Computed values

crystal & space group & system & method & remark & result \\
\hline
LaRhGe$_3$ & I4mm, No. 107 & (100) face, t$_{film}$ = 4.4 Å & vdW-DF-C09 & doubtful: it includes the strain energy of another functional's geometry & E$_{surf}$ 1.30 J/m2 \\
rock-salt niobium carbide & Fm$\bar{3}$m, No. 225 & (001) face, t$_{film}$ = 13.3 Å & PBEsol & - & mean nearest-neighbor separation 2.168 Å; slab thickness between the outermost nuclei 11.21 Å; minimum distance between any two atoms 2.063 Å \\